Computed values

alpha-Al2O3 in R-3c, Cl at the O position neighboring a vacant Al site, q = -1, S = 1/2, approximately C1 symmetry by DD-PBE0 on HSE06 geometries => net spin on all the Al atoms -0.01 electrons, net spin on all the Cl atoms 0.05 electrons, net spin on all the O atoms 0.96 electrons